CH4(ads) on clean Mo(110), adsorbed as the whole molecule, 0.89 per square nanometre by r2SCAN+rVV10 → min. d(C–Mo), adsorbate C to surface Mo 2.95 Å, largest-magnitude change in C-H bond length on adsorption (signed) 0.014 Å